Simulation summary

Within LDA, BaTa2O6 [P4/mmm] (on the lattice of SrTa2O6) is found to have a minimum optical phonon frequency ω_min at the Γ point (imaginary modes negative) of 73.46 cm⁻¹.
Within vdW-DF-cx, NaCu2PSe4 [I-42m] is found to have a minimum optical phonon frequency ω_min at the Γ point (imaginary modes negative) of -26.31 cm⁻¹.